Calculated properties

| compound | space group | method | remark | bulk elastic modulus [GPa] |
|---|---|---|---|---|
| CsKSe3 | Cmc21, #36 | PBE | - | 12 |
| V5CrSi2 | P-4m2 | SevenNet-0 (machine-learned potential) | - | 199 |
| Na6AgAuO2 | Fm-3m, #225 | PBEsol | - | 33 |
| Mg2Zn3CdO6 | Cm | PBEsol | - | 127 |
| ordered Hf0.25Zr0.75PtGe | P-43m, #215 | PBEsol | - | 160 |
| CoCuAl2 | Cmme | EAM (force field) | doubtful: it relaxed to a cell whose proportions differ from the given one's by over 8% | 93 |
| InGaO3 | R32, #155 | MACE-MPA-0 (machine-learned potential) | - | 173 |
| Mg5AgAuZn5 | Pm, #6 | PET-OMAD-S (machine-learned potential) | - | 56 |
| Fe3Co2Pt | P4/mmm | SevenNet-0 (machine-learned potential) | - | 137 |
| YScAl4N6 | Cm, #8 | SevenNet-0 (machine-learned potential) | - | 175 |
| IrPd | P4/mmm, #123 | MACE-MPA-0 (machine-learned potential) | - | 261 |
| Ag11CuSn4 | Pmm2, #25 | SevenNet-l3i5 (machine-learned potential) | - | 82 |
| Ag2CuIn | P3m1, #156 | PET-OMAD-S (machine-learned potential) | - | 99 |
| K3BiO3 | P213, #198 | PBEsol | - | 20 |
| YScGa2N4 | P2/m, #10 | LDA | - | 215 |
| ordered Si0.5Sn0.5 | Fm-3m, #225 | PET-OMAD-S (machine-learned potential) | - | 73 |
| YScGa4N6 | Cm, #8 | SevenNet-l3i5 (machine-learned potential) | - | 150 |
| TiAgAl2 | P4/mmm | PBEsol | - | 118 |
| Ga4AlP5 | I-4 | PBE | - | 78 |
| InAlS3 | R3c | SevenNet-0 (machine-learned potential) | - | 76 |
| SbAs3P4 | P1 | PBE+D3(BJ) | - | 40 |
| In3P2As | I-4m2, #119 | PET-OMat-S (machine-learned potential) | - | 54 |
| ordered GeS0.25Te0.5Se0.25 | Pm, #6 | rVV10 | - | 27 |
| ordered Hf2Zr0.5Ti0.5N2 | Pm, #6 | PET-MAD-S 1.6 (machine-learned potential) | - | 178 |